- tetragonal cesium thallium chloride (CsTl3Cl4) (space group P4/mmm): r²SCAN+rVV10 heat of formation -1.49 eV per atom
- monoclinic ZrH2Si2O5 (space group C2): r²SCAN+D4 (remark: without LO-TO splitting) maximum zone-center phonon frequency (no LO-TO splitting) 2226 cm-1
- trigonal Zr3N2Se2Br2 (space group P-3m1): HSE calculated direct band gap 1.80 eV
- cubic Co2Be intermetallic (space group Fd-3m): r²SCAN (remark: the magnetic order is undecided) magnetic moment 0.97 μB/atom
- PbGd2TiO6 (space group Cmc21): r²SCAN theoretical density 7.14 g/cm³, decomposition energy (negative if stable) 89 meV atom⁻¹, cohesion energy 6.35 eV per atom
- Rb2O (space group P-6): r²SCAN calculated band-gap energy 2.08 eV
- tetragonal barium lead zirconium oxide (BaPbZr2O6) (space group P4/mmm): r²SCAN magnetic moment 0.00 μB/atom
- trigonal rhenium osmium boride (ReOs3B2) (space group P3m1): r²SCAN calculated band-gap energy 0.00 eV
- NiAcO3 (space group Pm-3m): r²SCAN+U heat of formation -2.48 eV per atom
- rhombohedral uranium tungsten boride (UW2B6) (space group R-3m): PET-OMat, Reuss's bound at 300 K, on a structure that the potential relaxed and DFT didn't MLIP-predicted bulk modulus (Reuss average) at room temperature 290.3 GPa
- tetragonal Sc2Ga3 intermetallic (space group P4/m): r²SCAN V/N 18.3 Å³/atom
- CdSeO3 (space group Pnma): r²SCAN theoretical density 5.83 g/cm³, decomposition energy (negative if stable) -57 meV atom⁻¹, cohesion energy 3.54 eV per atom
- NiMnFeO4 (space group Imma): r²SCAN+rVV10 magnetic moment 0.14 μB/atom
- tetragonal LaOCl (space group P4/nmm): HSE calculated direct band gap 5.71 eV
- Cu2CdZrTe4 (space group P-42m): HSEsol V/N 29.3 Å³/atom
- hexagonal lutetium hafnium sulfide (LuHfS2) (space group P6_3/mmc): GGA-PBE rigidity modulus 83.4 GPa, E 203 GPa
- tetragonal barium copper zinc phosphide (BaCuZnP2) (space group I-4m2): r²SCAN rigidity modulus 30 GPa, E 79 GPa
- hexagonal vanadium manganese phosphide (VMnP) (space group P-62m): r²SCAN heat of formation -0.74 eV per atom
- Ta2Nb2SiTe4 (space group C2/m), no spin: r²SCAN+rVV10 heat of formation -0.64 eV per atom
- monoclinic barium pyrosulfate (BaS2O7) (space group P2/c): HSE calculated direct band gap 7.21 eV, theoretical density 3.04 g/cm³, decomposition energy (negative if stable) 21 meV atom⁻¹
- rhombohedral strontium manganese oxide (Sr3Mn2O8) (space group R-3m): r²SCAN+U largest local moment 1.52 Bohr magnetons, μ_0M_s 0.00 T, FM stabilisation energy against the most favourable competing order -4 meV per magnetic atom
- BaNiSe2 (space group P4/nmm): r²SCAN theoretical density 5.84 g/cm³, decomposition energy (negative if stable) 29 meV atom⁻¹, cohesion energy 4.27 eV per atom, DOS at the Fermi level 0.25 per eV per atom
- monoclinic strontium beryllium phosphide (Sr2BeP2) (space group P2_1/c): r²SCAN+rVV10 V/N 22.8 Å³/atom
- cubic Mn5Co8Al3 intermetallic (space group Pm-3m): r²SCAN magnetic moment 1.25 μB/atom
- monoclinic tungsten molybdenum oxide (WMoO6) (space group Pc), no spin: r²SCAN V/N 13.4 Å³/atom
- rhombohedral magnesium cadmium sulfide (Mg2Cd3S5) (space group R3m): r²SCAN+rVV10 heat of formation -1.13 eV per atom
- rhombohedral Al2K2As2O7 (space group R-3m): r²SCAN+rVV10 magnetic moment 0.00 μB/atom
- orthorhombic LiH6B (space group Fdd2): HSE calculated band-gap energy 7.31 eV
- Cu2Sb-type MnAlGe (space group P4/nmm): r²SCAN magnetic moment enhancement for a volume increase of 1% 1.51 %
- orthorhombic MnLi4NH3 (space group Pmmn): r²SCAN+rVV10 largest local moment 2.76 Bohr magnetons, μ_0M_s 0.00 T, unsigned degree of spin polarisation at E_F 0.0 %
- cubic AcIn3 intermetallic (space group Pm-3m): r²SCAN theoretical density 8.03 g/cm³, decomposition energy (negative if stable) 72 meV atom⁻¹, cohesion energy 3.17 eV per atom, DOS at the Fermi level 0.56 per eV per atom
- C2H4O2Se (space group P-1): r²SCAN+D4 heat of formation -0.25 eV per atom